Crystal  Symmetry  Case  Theory  Remark  γ_surf [J/m²]
ScGaN2 (10-10)  R-3m  5.4 Å thick layer  DFT-PBEsol  -  1.62
InAlPAs (010)  Cc  4.1 Å thick layer  RPBE  doubtful: it includes the strain energy of another functional's geometry  0.45
FeB-type TiSi (010)  Pnma  5.5 Å thick layer  DFT-r2SCAN  -  1.99
WMoSi4 (100)  C2/m  7.8 Å thick layer  DFT-PBE  doubtful: it includes the strain energy of another functional's geometry  2.38
YNbO4  P21  (100) surface, 10.2 Å film  SevenNet-l3i5 (machine-learned potential)  -  0.85
TaWN2 (11-20)  P3m1  9.1 Å thick layer  DFT-r2SCAN  doubtful: it includes the strain energy of another functional's geometry  1.09
Mg2CdZnO4 (11-20)  P3m1  6.7 Å thick layer  DFT-PBE  -  0.93
HfTiO4 (010)  Pc  14.2 Å thick layer  SevenNet-l3i5 (machine-learned potential)  -  0.89
AuCuSb (010)  Pmm2  6.3 Å thick layer  WC  doubtful: it includes the strain energy of another functional's geometry  0.98
MgZnO2 (110)  P4/mmm  6.4 Å thick layer  rigid-ion Morse (force field)  -  1.05
HfGeO4  I41/a  (001) surface, 8.0 Å film  DFT-PBE  -  0.88
WMo3N2 (100)  Imm2  6.3 Å thick layer  PET-MAD-S 1.6 (machine-learned potential)  -  2.18
Cr3Se4  C2/m  (001) surface, 16.8 Å film  DFT-r2SCAN  doubtful: it includes the strain energy of another functional's geometry  1.22
zincblende AlAs (110)  -  14.1 Å thick layer  PET-OMAD-S (machine-learned potential)  -  0.79
chalcopyrite BeSiN2  I-42d  (110) surface, 10.1 Å film  DFT-PBE  -  2.41
Na6ZnSn2 (010)  C2/m  5.4 Å thick layer  PET-OMat-S (machine-learned potential)  -  0.25